First-principles data

PBEsol ΔSCF on r2SCAN+rVV10 geometries predicts that an F atom (in C5HF6O2; bonded to C, and to Hf of the surface) of reacted hexafluoroacetylacetone (enol) (split into C5HF6O2 (on Hf and O) and H (on O)) on bare monoclinic HfO2(001) (coverage 0.95 per nm²) (remark: its lab check passed, but had no case like this; the surface is metastable, as it has a lower form; other products may be lower) has a core-level F 1s binding energy (from the vacuum level of the adsorbate-free surface, calibrated to one measured line) of 693.16 eV.